Formula; Case; Theory; Remark; Result
formation of Ru2Si3(s) + 3 CH3NCH2(g) + 8 CO(g) + 6 H2(g) from 2 Ru(CO)4(g) + 3 SiH3N(CH3)2(g); -; CCSD(T) with measured sublimation enthalpies and rev-vdW-DF2's formation energy of the solid; -; reaction enthalpy ΔH at T = 298 K 1.32 eV
am-InGaZnO4; "In atom (neighbours O at 2.11, 2.12, 2.13 and 2.27 Å; nearest metal Zn at 3.04 Å; 2.05 Å from the defect) with the most spin in its sphere at an O vacancy (charge +1; the missing O was bonded to 1 In and 3 Zn; nearest metals Zn at 2.0 Å, In at 2.1 Å, Zn at 2.2 Å, Zn at 2.5 Å and Zn at 3.4 Å)"; LAK on r2SCAN geometries; "not checked against measurements; a learned potential made the glass; it may ionize in a larger cell; the isotropic part lacks core polarization; this form is never the stable one in HSE06"; "¹¹⁵In isotropic hyperfine coupling constant 2838 MHz; A_min(¹¹⁵In) (hyperfine principal value of smallest magnitude) 2775 MHz; ¹¹⁵In A-tensor principal value (middle by absolute value) 2778 MHz; ¹¹⁵In A-tensor principal value (largest by absolute value) 2963 MHz"